HSE run on cation-anion co-doped m-ZrO2 (P21/c), La on 3.12% of cation sites, F on 1.56% of anion sites, σ = 0, single SQS configuration, Zr31LaO63F finished: mean strain-clamped static permittivity, electronic plus ionic = 19.6, smallest principal component of the clamped static dielectric tensor = 16.8, middle eigenvalue of the static dielectric tensor at fixed strain = 20.0, largest principal static relative permittivity ε^S = 22.0
transition-state theory on optB88-vdW//r2SCAN+rVV10 run on amorphous HfO2 with 6.7 OH per nm², MoCl5 adsorbed on a full inhibitor layer of 3-hexyne (bound by hexyne + H* → C6H11*; 2.5 per nm²), 1.19 nm² cell, gas at 10 Pa (remark: not checked against measurements; one patch of a glass that a learned potential made; the adsorbed precursor is ionized, so this holds only at about one per cell; with estimated vibrations) finished: lg θeq for molecular adsorption at 400 °C, with no reactions considered = -6.0
HSE06 at r2SCAN's lattice run on 4H-SiC (P63mc), Al on Si's site next to interstitial O, 4H polytype, charge -1, Cs symmetry, local vibrational mode: the only one, an asymmetric C-O-Si stretch finished: harmonic vibrational frequency = 1297 cm⁻¹
ωB97M-V//ωB97X-D3(BJ) run on the gas-phase dissociation CuCl⁻ → Cu + Cl⁻ (remark: not checked against measurements) finished: energy of dissociation at 0 K = 1.49 eV
HISS run on baddeleyite (zirconia), Co_Zr, M_tot = 4 μ_B at q = -1, M_tot = 3 μ_B at q = -2 (remark: the host also self-traps holes; such values missed their lab check) finished: vertical luminescence energy for valence-band hole capture, initial defect charge -2 = 1.25 eV, Franck-Condon photoionization energy for hole release from charge -1 = 3.45 eV
rev-vdW-DF2 run on CH4 adsorbed on the Ru(10-15) surface finished: r_max(C–H), adsorbate-internal bonds = 1.12 Å
r2SCAN+rVV10 run on Cr on Mo's site beside O on S's site in free-standing monolayer 2H-MoS2 (remark: such values missed their lab check) finished: (+/0) donor level above the valence band = -0.20 eV, donor ionization energy (+/0) = 1.97 eV, (+1/0) transition level referenced to vacuum = -6.36 eV, acceptor ionization energy (0/-) = 1.53 eV, (0/-) acceptor level below the conduction band = 0.24 eV, (0/-1) transition level referenced to vacuum = -4.63 eV
ωB97M-V//r2SCAN+rVV10 run on LiF(100) slab, reaction Li* + CH3CN(g) → Li(CH3CN)* at a top Li atom (originally bonded to 5 F), 1.18 nm^2 surface supercell (remark: not checked against measurements) finished: reaction energy ΔE for taking up the ligand = -0.32 eV